Simulation summary

α-quartz SiO₂ in P3₂21, No. 154, B–C defect pair (B(Si)–C(O)), charge -1, spin 1, about C1 symmetry, nucleus: C with 1 B at 1.59 Å and 1 Si at 1.78 Å, part of the defect and with the most spin by hybrid DFT (HSE06) => A_iso(¹³C) 82.8 MHz, dipolar ¹³C hyperfine coupling constant T (A∥ = a_iso + 2T) -36.8 MHz, local spin population from Voronoi analysis 1.667 electrons, l = 0 projected spin population in the atom's PAW sphere 0.052 electrons, integrated p spin density inside the atomic PAW sphere 0.795 electrons